Calculated properties

- MnCo in Pm-3m, +4.5% strain along [001], no Poisson relaxation: PBEsol orbital moment of the most magnetic element 0.015 μB, energy relative to the unstrained cell 20.86 meV/atom, uniaxial stress, positive in tension 12.84 GPa
- Mg2Fe3Al in R-3m: LDA orbital moment of the most magnetic element 0.045 μB, Poisson's ratio (Hill average) 0.260, longitudinal speed of sound in a polycrystal 6.250 km/s, transverse speed of sound in a polycrystal 3.560 km/s, elastic Debye temperature 497.2 K
- CoNi2Zn in P4/mmm: WC orbital moment of the most magnetic element 0.095 μB
- TaMnNi2 in I4/mmm: PBEsol orbital moment of the most magnetic element -0.007 μB
- RhPtNiGa in F-43m, +0.75% (110) biaxial strain: LDA orbital moment of the most magnetic element 0.039 μB, energy relative to the unstrained cell 1.657 meV/atom, mean in-plane stress, positive in tension 2.699 GPa
- ZrTiMoCo in P4mm: PBEsol orbital moment of the most magnetic element 0.029 μB
- CrIr3 in P63/mmc, [0001] axis strained uniaxially by +0.75%: r2SCAN (remark: doubtful) orbital moment of the most magnetic element 0.071 μB, energy relative to the unstrained cell 1.303 meV/atom, uniaxial stress, positive in tension 3.862 GPa
- MnIrNiAl in Pmmm: r2SCAN (remark: doubtful: it relaxed to a cell whose proportions differ from the given one's by over 8%) orbital moment of the most magnetic element 0.018 μB, Poisson's ratio (Hill average) 0.290, longitudinal speed of sound in a polycrystal 5.558 km/s, transverse speed of sound in a polycrystal 3.023 km/s, elastic Debye temperature 426.6 K